DFT results

Formula  Space group  System  Theory  Result
ordered Mg0.5Cd0.5O  R-3m  Cl on the O site  r²SCAN with HSE06 band edges  transition level above valence band (+1/0) 2.92 eV; transition level below conduction band (+1/0) 0.02 eV
C14H8Cu2N6O  C2/c  neutral Cu vacancy, Cu-rich regime  r²SCAN+rVV10  unrelaxed formation energy 2.92 eV